Simulation summary

hexagonal GaN, scandium–iron complex (Sc(Ga)–Fe(Ga)), charge 0, spin 5/2, about C1 symmetry, nucleus: Ga with 4 N at 1.94 to 1.95 Å, 3.21 Å from the atom with the most spin
functional: DD-PBE0 on HSE06 geometries
remark: the isotropic part lacks core polarization
Fermi contact term for ⁶⁹Ga: 7.45 MHz
⁶⁹Ga anisotropic hyperfine parameter b (A∥ = a + 2b): 1.06 MHz